First-principles data

Within PBE+U, MgMnPtO₄ (space group Imma, orthorhombic) is found to have a lattice constant a of 6.070 angstrom, a unit-cell parameter b of 6.269 angstrom and a c-axis length of 8.732 angstrom.